Calculated properties

Ba3GeO [No. 221] was studied in r2SCAN, where its energy of formation equals -1.48 eV per atom.

LiNbCl6 [No. 148] was studied in r²SCAN+rVV10, where its energy of formation equals -1.69 eV per atom.

Within HSE06+D3, CdS [No. 156] is found to have an energy of formation of -0.68 eV per atom. In experiments on CdS (α, wurtzite, P63mc), the formation enthalpy is -34.5 kcal/mol (298 K).

Pd2PtSe2Br2 [Immm] was studied in r²SCAN+rVV10, where its energy of formation equals -0.37 eV per atom.